Compound & Space group & Method & Remark & Voigt–Reuss–Hill shear modulus [GPa] & Hill-averaged Young's modulus [GPa] & Elastic modulus C$_{11}$ [GPa] & Elastic modulus C$_{12}$ [GPa] & Elastic modulus C$_{13}$ [GPa] & Elastic modulus C$_{33}$ [GPa] \\
\hline
intermetallic Zr$_3$MoCo$_2$Cu$_2$ & P4mm & SevenNet-l3i5 (machine-learned potential) & doubtful: it relaxed to a cell whose proportions differ from the given one's by over 8% & 33.79 & 93.23 & 201.7 & 71.12 & 114.1 & 160.2 \\